crystal, symmetry, case, functional, remark, isotropic ²⁷Al hyperfine coupling a [MHz], axial ²⁷Al hyperfine coupling b (A∥ = a + 2b) [MHz]
w-AlN, -, "(S_N + Li_Al) complex, charge +2, spin 3/2, about C3v symmetry, nucleus: Al with 4 N at 1.85 to 1.94 Å and 1 Li at 2.58 Å, 1.94 Å from the atom with the most spin, mean of 3 alike", PBEsol on HSE06 geometries, the ground state is unsure; the isotropic part lacks core polarization, -6.51, 0.69
alpha-Al2O3, R-3c, "Y on Al's site next to a vacancy of O, charge +1, spin 1/2, about C1 symmetry, nucleus: Al with 5 O at 1.82 to 1.95 Å, with the most spin", DD-PBE0 on HSE06 geometries, the isotropic part lacks core polarization, 176, 16.3